Computed values

According to r2SCAN+rVV10, a surface N atom (bonded to 2 Si, and to C of the adsorbate; 0.3 Å below the adsorbate-free surface's top heavy atom; one of 2 alike) beside reacted hexafluoroacetylacetone (enol) (split into C5HF6O2 (on N and Si) and H (on N)) on bare β-Si3N4(0001) (coverage 0.67 per nm²) (remark: the surface is metastable, as it has a lower form; other products may be lower) has a length of the shortest nitrogen–silicon bond of 1.71 angstrom, a largest bond length d(N–Si) of 1.72 angstrom and a N–C(ads) bond length of 1.46 angstrom.